{"formula": "α-cristobalite SiO2(101) surface with 4.9 single silanol groups per nm²", "case": "band of the O-H stretch of OH bonded to Hf (the 2nd highest in wavenumber of 3 such; one mode per cell) at the reacting site before the step Hf-O-H* + TiCl4 → Hf-O-TiCl3* + HCl (earlier: HfCl4 binds at O-H and loses Cl as HCl, then H2O replaces the grafted group's Cl with OH, releasing HCl (three times)), 1.6 nm² cell", "xc": "rev-vdW-DF2", "remark": "not checked against measurements", "out-of-plane IR intensity per cell [km/mol]": 0.6}